## orthorhombic La3SnC in Imm2, orthorhombic, cell parameters taken from La3SnO
r²SCAN results
theoretical band gap: 0.00 eV

## monoclinic InGa3O6 in Cm, monoclinic
SOGGA results
volume: 11.4 Å³ per atom

## orthorhombic IrRh3 in Pmmm, orthorhombic
HSE results
formation energy: -0.01 eV per atom

## tetragonal Ti3Mo2Pt in P4/mmm, tetragonal
EAM (force field) results
remark: without LO-TO splitting
highest zone-center phonon frequency: 248 cm⁻¹

## monoclinic Sn3Ge5 in Cm, monoclinic, biaxial ε∥ = +3%, (001) plane
r²SCAN results
remark: without LO-TO splitting
highest zone-center phonon frequency: 248 cm⁻¹

## monoclinic Sr5MgSeS5 in Cm, monoclinic
GGA-PBEsol results
bulk modulus: 54 GPa

## monoclinic LiAs3O8 in C2/m, monoclinic
r²SCAN results
remark: without LO-TO splitting
highest zone-center phonon frequency: 1010 cm⁻¹

## orthorhombic Co2MnNiB2 in Fmm2, orthorhombic
r²SCAN results
formation energy: -0.30 eV per atom

## hexagonal Y3CuAl3Sn2 in P-62m, hexagonal
r²SCAN results
density: 5.481 g/cm³
mean distance to the nearest neighbour: 2.778 Å
lattice constant a: 7.296 Å
lattice constant c: 4.262 Å
mean distance from the Cu site to its 9 nearest neighbours: 2.720 Å

## Mg3Y3Zn2Al in P-62m
GGA-PBEsol results
formation energy: -0.27 eV per atom

## cubic NbIr3 in Pm-3m, cubic
r²SCAN results
lowest optical phonon at the zone centre (negative if imaginary): 135.4 cm⁻¹

## orthorhombic Pd2Pt3Ag4 in Fmm2, orthorhombic
DFT-LDA results
remark: doubtful: it includes the strain energy of another functional's geometry
energy of mixing from Pd5Ag4 and Pt5Ag4 in the I4/mmm structure: 3.966 meV/atom